Calculated properties

luzonite-type Ga0.75Al0.25As, Fe_i, ordered phase of the alloy by r²SCAN → Bader charge on Fe for defect charge state q = +2 0.77 e, Bader charge on Fe for defect charge state q = +1 0.47 e, Bader charge on Fe for defect charge state q = 0 0.22 e